Calculated properties

Compound & Symmetry & Theory & Volume [Å^3/atom] \\
\hline
Nb1 Pt1 Sn1 & F-43m & DFT-r2SCAN & 21 \\
La7 Pd3 & P6$_{3}$mc & DFT-r2SCAN & 31 \\
Al2 Li5 Nb1 & R-3m & DFT-r2SCAN & 16 \\
Cd5 Pt1 Y3 & P-6 & DFT-PBEsol & 23 \\
Li4 Mg1 P2 & R3m & DFT-HSE06 & 15 \\
Ge3Se2Br2 & Cm & r2SCAN+rVV10 & 27 \\
K2ZnMo2O8·2H2O & P-1 & r2SCAN+rVV10 & 13 \\
Pa2 Sb4 Th3 & P6$_{3}$/mcm & r2SCAN+rVV10 & 28 \\
Ga1 O6 Sb2 Sc1 & R3 & r2SCAN+rVV10 & 15 \\
Bi3 Ni2 Pt1 Sc3 & I-4m2 & r2SCAN+rVV10 & 21 \\
K2Zn3SnAs4 & Cm & r2SCAN+rVV10 & 25 \\
Ba2ScHO3 & I4mm & r2SCAN+rVV10 & 17 \\